At the SevenNet-l3i5 (machine-learned potential) level, Co2O3 (cobalt(III) oxide) (R-3c) shows a mean atomic volume of 9.1 Å³/atom.
According to HSE06@PBE, GaAl2Tl3Zn3O12 (Cm) has a computed E_gap of 2.20 eV.
According to GGA-PBEsol, the (010) face of scotlandite (lead sulfite) (8.0 Å thick) has an IP of 6.00 eV.
At the LDA level, the (001) surface of θ-CuGa2 (P4/mmm) (5.8 Å film) (remark: doubtful: it includes the strain energy of another functional's geometry) shows an E_surf of 1.17 J m-2.